First-principles data

With DFT (PBEsol), we obtain for the band of the C-H stretch of CH3 bonded to Ga and Mo (the higher in wavenumber of 2 such; one mode per cell) at the reacting site after the step GaMe3 → GaMe2* + Me* on pristine Mo(110) (1.1 nm² per periodic cell) (remark: such values missed their lab check in r2SCAN+rVV10; the product may have lower forms) a harmonic wavenumber of 2966 cm-1.
Calculations on a complex of the hydrogen interstitial and a nitrogen-for-oxygen substitution in hafnium oxide (No. 29) (charge -1, spin 1/2, on the O site with 3 Hf at a mean 2.10 Å, about C1 symmetry, nucleus: Hf with 6 O at 2.03 to 2.25 Å and 1 N at 2.17 Å, 3.53 Å from the atom with the most spin) with PBEsol on HSE06 geometries (remark: this charge is never the stable one; the electron may be partly the host's own) yield a net spin on the atom (in its Voronoi cell) of 0.004 electrons.
Calculations on the gas-phase ion-pair formation e⁻ + GeMe3(NiPr2) → GeMe3⁻ + NiPr2⁺ (rearranged) + e⁻ with PBE0-D3(BJ)//ωB97X-D3(BJ) (remark: not checked against measurements) yield a thermochemical threshold energy at 0 K of 6.50 eV.
With HSE06 on r2SCAN+rVV10 geometries, we obtain for the AbC AcB structure of the antiparallel (AP) bilayer with MgCl2 above ZrS2 (site order bottom to top, uppercase = anion, coherently strained layers) (remark: not checked against measurements) a computed band gap of 1.9 eV.
Calculations on Si-N bond breaking by H2O (H3PO4-assisted, aqueous, Si3N4 cluster model SiF3-NHSi(OH)3) (associative pathway, 3 additional explicit waters, etchant concentration 1 mol/L) with r2SCAN-D4/SMD//B3LYP-D4 (remark: this method missed its lab check; in ωB97M-V/SMD it lies below a neighboring minimum, so is no barrier from that side) yield a Gibbs energy of the fourth transition state relative to the separated reactants (H transfer, 25 °C) of -38.6 kJ/mol and a Gibbs energy of the fifth transition state relative to the separated reactants (2 H transfers, 25 °C) of 5.8 kJ/mol.
With HSE06 on r2SCAN+rVV10 geometries, we obtain for Sr- and W-codoped o-ZrO2 (Pca2₁), Sr at 3.12% and W at 3.12% of the cation sublattice (cell relaxed to zero stress, single Zr30SrWO64 SQS, all units switched together via the tetragonal structure) a computed band gap (at the transition state) of 4.2 eV.
Calculations on a free-standing (-111) film of 6 cation layers cut from monoclinic (P21/c) ZrO2 (2×1 cell, bare, doped with 1 Si for Zr per 89 Å² cell, dopants in the second cation layer) with one-shot HSE06 on r2SCAN+rVV10 orbitals and geometries (remark: not checked against measurements; the k-mesh can miss a band edge) yield an ionisation energy (face near the dopants) of 7.54 eV, an ionisation energy (far face) of 7.60 eV, an electron affinity (face near the dopants) of 2.45 eV, an electron affinity (far face) of 2.51 eV and a computed band gap (counting any surface states) of 5.1 eV.
With r2SCAN+rVV10, we obtain for the band of the antisymmetric deformation of CH3 bonded to N (mixed with the umbrella of CH3 bonded to N; the higher in wavenumber of 2 such; 2 modes per cell) at the reacting site before the step NMe2* → NMe* + CH3* (earlier: NMe2 is adsorbed alone) on bare Ru(0001) (1.0 nm² cell) a share of the named motion in the band of 69 %.
With rev-vdW-DF2, we obtain for the surface step NH3* + Cl* → NH2* + HCl* on an Ir(111) slab carrying 7.8 preadsorbed Cl atoms per nm² (slab cell with a surface area of 1.03 nm²) (remark: this method missed its lab check on clean surfaces' barriers; the layer rearranges into a higher form than its reference, and a lower one may exist; the barrier may be too high, as the path starts above the reactants' lowest state; the search may have missed a lower arrangement of the layer) an activation barrier from the separately adsorbed reactants of 1.78 eV and a reverse activation barrier from the separately adsorbed products of 0.34 eV.
With harmonic transition-state theory on RPBE//rev-vdW-DF2, we obtain for splitting of Hf(HI)NI3* into HfNI3* + HI* on the mixed hafnium/nitrogen-terminated HfN(100) surface (remark: freeing the products takes more than this barrier; only an estimate, as no saddle converged; a reactant or product has no intact minimum) a log10 of the forward rate constant in s⁻¹ (200 °C) of 11.8, a log10 of the forward rate constant in s⁻¹ (300 °C) of 12.0 and a log10 of the forward rate constant in s⁻¹ (400 °C) of 12.1.
With r2SCAN on r2SCAN+rVV10 geometries, we obtain for the reaction Hf-O + HF → Hf-F + H-O of one molecule with one Hf-O bond in La2Hf2O7 glass (single site picked for low TS energy, d(Hf–O) = 2.27 Å, attacked Hf coordination 6 O, leaving O coordination 2 Hf + 2 La, angles to the bond at that O = 90°, 97°, 171°) (remark: the same calculation in r2SCAN+rVV10 missed its lab check on reaction energies; a learned potential made the glass; other bonds change too; the search is unsure in glasses with a metal; the molecule falls apart with no barrier; the attacked bond doesn't fully break) a reaction energy (from the free gas and the empty glass, negative if favourable) of -1.47 eV.
With harmonic transition-state theory on RPBE//rev-vdW-DF2, we obtain for the reaction Mo(NH3)P(PF3)* → Mo(NH3)(PF3)* + P* on Mo/N-terminated β-Mo2N(001) a log10 of the forward rate constant in s⁻¹ (200 °C) of 6.9, a log10 of the forward rate constant in s⁻¹ (300 °C) of 8.0, a log10 of the forward rate constant in s⁻¹ (400 °C) of 8.7 and a log10 of the backward rate constant in s⁻¹ (300 °C, per site at unit coverages) of 10.0.
With r2SCAN+rVV10, we obtain for the band of the rock of CH3 bonded to C (mixed with the C-C stretch of CH3 bonded to C; the 2nd highest in wavenumber of 3 such; one mode per cell) at the reacting site before the step Et* + H* → C2H6 (earlier: C2H6 dissociates at a bond to H) on pristine Rh(111) (1.0 nm² per periodic cell) a share of the named motion in the band of 62 %.
Calculations on an O atom (bonded to 1 Ga and 2 Zn; 3.36 Å from the defect) at an O vacancy holding one H (charge +1; as H on metal; the missing O was bonded to 3 Ga; nearest metals Ga at 1.8 Å, Ga at 1.9 Å, Ga at 2.5 Å, Zn at 3.4 Å and Zn at 3.6 Å) in amorphous GaZnO_x (Ga/Zn = 1/2) with HSE06 on r2SCAN geometries (remark: such values missed their lab check; a learned potential made the glass; includes a lasting rearrangement of the glass) yield a quadrupole coupling C_Q of ¹⁷O of 5.05 MHz.
With rev-vdW-DF2, we obtain for an ordered monolayer of the alkene C6H12 (Si-H* + R-CH=CH2 → Si-CH2CH2R*, R = butyl) on Si(110), with one H on each top Si atom (remark: this kind of calculation missed its lab check) a packing density with the lowest energy per molecule (out of 3.19 and 4.79) of 4.79 molecules/nm².
Calculations on the dissociation of adsorbed Al(CH3)2Cl into adsorbed Al(CH3)2 and Cl on CH3-precovered Al/Rh-terminated RhAl(110) (7.9 CH3/nm²) (slab cell with a surface area of 1.01 nm²) with RPBE//rev-vdW-DF2 (remark: the saddle has no imaginary mode on a rigid slab; the layer rearranges into a higher form than its reference, and a lower one may exist; it binds differently on the clean surface) yield an energy of the transition state less that on the clean surface, both relative to the gas of 4.17 eV.
With r2SCAN+rVV10 on rescaled r2SCAN geometries, we obtain for the nitrogen interstitial in pentatitanium trisilicide (No. 193) (energetically preferred site, N with 6 neighboring Ti, referenced to N2 gas) (remark: not checked against measurements) a solution energy (without zero-point energy) of -4.07 eV and a solution energy (with zero-point energy from r2SCAN) of -4.06 eV.
With r2SCAN meta-GGA, we obtain for a Zn atom (neighbours O at 1.94, 1.97, 1.99 and 2.10 Å; nearest metal Zn at 2.93 Å; 3.66 Å from the defect) at interstitial H (charge +1; as a hydroxyl; nearest metals Ga at 2.3 Å, Zn at 2.3 Å, Zn at 2.7 Å, Ga at 2.8 Å and In at 3.0 Å) in low-density a-InGaZnO4 model with ρ = 5.53 g·cm⁻³ (remark: not checked against measurements; a learned potential made the glass; without the cell's charged background, about 0.2 eV higher per unit of positive charge; with the core hole its sign may differ) an initial-state Zn 1s binding-energy shift (relative to its element's mean in the defect-free film) of 0.47 eV and an initial-state Zn 1s binding-energy shift (relative to the same atom without the defect) of 0.79 eV.
Calculations on a Zn atom (with a share of the trapped electrons; neighbours O at 1.99, 2.15 and 2.15 Å; nearest metal Zn at 2.42 Å; 1.63 Å from the defect) at an O vacancy (charge 0; the missing O was bonded to 1 Ga and 2 Zn; nearest metals Zn at 1.6 Å, Zn at 1.6 Å, Ga at 2.4 Å, Zn at 2.7 Å and Zn at 2.8 Å) in amorphous Ga-Zn oxide (Ga:Zn = 1:5) with HSE06 on r2SCAN geometries (remark: such values missed their lab check; a learned potential made the glass) yield a quadrupole coupling C_Q of ⁶⁷Zn of -18.3 MHz and a field-gradient asymmetry η of 0.62.
Calculations on the removal of one surface atom as GeI2(g) on initially unpassivated, dimerized germanium (100) in the buckled p(2×2) structure, after adsorbing 7.8 iodine atoms per nm² (1.28 nm² slab cell) with HSE06//r2SCAN+rVV10 (remark: not checked against measurements; a rebuilt layer, which a real surface needn't reach; an upper bound) yield a removal energy (at the easiest site found, with any ligands taken from the surface) of 0.29 eV.
With LDA on rescaled PBEsol geometries, we obtain for the (597) facet of cobalt disilicide (fluorite structure, unreconstructed, vicinal to (111), terraces terminated by a complete Si-Co-Si trilayer, third most stable edge termination in PBEsol at mid-range chemical potentials, lowest-coordinated atom 4-fold Co, Si deficit of 1 per period relative to bulk plus terraces) (remark: not checked against measurements) a work function of 5.0 eV.
With optB88-vdW//rev-vdW-DF2, we obtain for the N(CH3)2 dissociation step Al(N(CH3)2)3* → Al(N(CH3)2)2* + N(CH3)2* on Al/Sc-terminated Al3Sc(111), Br precoverage 7.9 nm⁻² (slab cell with a surface area of 2.03 nm²) (remark: the same calculation in rev-vdW-DF2 missed its lab check on clean surfaces' barriers; the surface itself rearranges; the layer rearranges into a higher form than its reference, and a lower one may exist; only an estimate, as no saddle converged) an activation barrier from the adsorbed reactant of 2.07 eV and an energy of the transition state relative to the gas-phase reactant of 1.09 eV.
With RPBE + harmonic transition-state theory on rescaled r2SCAN geometries and vibrations, we obtain for Br migration by the interstitial mechanism in MoN (Pnma) (at rest Br takes a site of N and pushes that atom out, in the slowest direction, along [001]) (remark: not checked against measurements; the small cell strains the interstitial, raising its energy; the small cell strains the saddle, raising its energy; the barrier along one axis is at rougher settings; one hop wasn't confirmed by a DFT saddle, so a barrier may be higher; a lower path may have been missed; most of the impurity would be trapped at vacancies, so a measured diffusivity would be lower) a log10 of the diffusivity in m²/s (100 °C) of -68.7, a log10 of the diffusivity in m²/s (400 °C) of -40.9, a log10 of the diffusivity in m²/s (800 °C) of -28.1, an activation energy of diffusion (Arrhenius slope at 400 °C) of 4.60 eV and a log10 of the diffusion prefactor D0 in m²/s (400 °C) of -6.5.
With r2SCAN meta-GGA, we obtain for a platinum-for-aluminum substitution in alpha-alumina (spin magnetic moments of 1 and 2 μB in charge states 0 and -1, respectively) (remark: such barriers missed their lab check, and real ones can be far lower) a classical capture barrier from the configuration-coordinate curves (electron capture at charge 0) of 0.34 eV, a Marcus capture barrier (electron capture at charge 0) of 0.38 eV and a Marcus capture barrier (hole capture at charge -1) of 0.94 eV.
Calculations on an O atom (bonded to 2 In and 1 Zn; 2.14 Å from the defect) at interstitial H (charge -1; as a hydroxyl; nearest metals Zn at 2.3 Å, Zn at 2.5 Å, In at 2.8 Å, Zn at 3.3 Å and In at 3.3 Å) in amorphous InZnO_x (In/Zn = 1/1) with HSE06 on r2SCAN geometries (remark: such values missed their lab check; a learned potential made the glass; it may ionize in a larger cell; metals trap two of the electrons, and in HSE06 such forms are almost never as stable as charge +1) yield a quadrupole coupling C_Q of ¹⁷O of 5.90 MHz.
Calculations on an In atom (bonded to 5 O and 1 H; to 6 O without the defect; 2.10 Å from the defect) at an O vacancy holding one H (charge +1; as H on metal; the missing O was bonded to 2 In and 1 Ga; nearest metals Ga at 1.7 Å, In at 2.1 Å, In at 2.3 Å, Ga at 3.4 Å and Ga at 3.5 Å) in amorphous InGaO_x (In/Ga = 1/2) with HSE06 on r2SCAN geometries (remark: such values missed their lab check, which had only other elements; a learned potential made the glass) yield a quadrupole coupling C_Q of ¹¹⁵In of 163 MHz.
With RPBE, we obtain for a complex of a rhenium-for-molybdenum substitution and a carbon-for-sulfur substitution in 2H-molybdenum disulfide (No. 194) (2H polytype, at the measured lattice, charge +1, Cs symmetry, local vibrational mode: the 3rd highest of 3) a harmonic wavenumber of 592 cm-1.
With r2SCAN+rVV10, we obtain for the reaction OH* + H* → H2O(g) (recombinative desorption) at an adatom and the nearest rest atom (N-H and In-OH) on InN(0001)-2x2 (N adatoms, otherwise H-covered) (in-plane supercell area 1.30 nm²) (remark: not checked against measurements; a structure isn't fully relaxed) a reaction energy (to the separated products) of 3.26 eV and a desorption energy of the gaseous product of 0.84 eV.
Calculations on an O atom (bonded to 1 Ga and 3 Zn; to 1 Ga and 2 Zn without the defect; 2.61 Å from the defect) at an O vacancy (charge +2; the missing O was bonded to 1 In and 3 Zn; nearest metals Zn at 2.2 Å, Zn at 2.2 Å, Zn at 2.3 Å, In at 2.4 Å and Zn at 3.0 Å) in amorphous In-Ga-Zn-O (In:Ga:Zn = 1:3:6) with r2SCAN meta-GGA (remark: such values missed their lab check; a learned potential made the glass; includes a lasting rearrangement of the glass; the sign means little, as η is near 1) yield a quadrupole coupling C_Q of ¹⁷O of -3.88 MHz and a field-gradient asymmetry η of 0.91.
With BEEF-vdW on rev-vdW-DF2 geometries, we obtain for an ordered monolayer of the carboxylic acid C12H24O3 (R-COOH → RCOO* + H*, R = 11-hydroxyundecyl, H* on a surface anion) on pristine AlN(10-10) (surface density 2.59 molecules per nm², 2 in each cell) (remark: this kind of calculation missed its lab check; such changes were mostly too negative) a change in work function on coating (the step in the vacuum level, with no band bending) of -1.22 eV.
Calculations on the band of the C-H stretch of CH bonded to two C and Ru (4 modes per cell) at the reacting site before the step O-Ru(EtCp)* + N2H4 → O-Ru(NHNH2)* + EtCpH (earlier: Ru(EtCp)(dmpd) binds at O-H and loses dmpd as Hdmpd; dmpd = 2,4-dimethylpentadienyl) on α-cristobalite SiO2(101) with a single-silanol density of 4.9 nm⁻² (1.6 nm² per periodic cell) with DFT (PBEsol) (remark: another conformer than in r2SCAN+rVV10) yield a mean length of the stretching bonds of 1.092 Å.
Calculations on rhodium diffusion by exchange with a vacancy in niobium nitride (No. 187) (substitutional on the Nb site, paired with a Nb vacancy, chemical potentials limited by the elemental phases or spontaneous vacancy formation, competing compounds neglected) with r2SCAN meta-GGA (remark: this method missed its lab check; diffusion in real samples may be far faster) yield an activation energy of diffusion with equilibrium vacancies (Nb-rich) of 5.55 eV and an activation energy of diffusion with equilibrium vacancies (N-rich) of 2.89 eV.